Calculated properties

tetragonal AgIn₄AlTe₈ in P4̄2m
functional: DFT (PBEsol)
incompressibility: 27 GPa

monoclinic Ca₂HfVN₄ in P2/m
functional: MACE-MPA-0 (machine-learned potential)
incompressibility: 172 GPa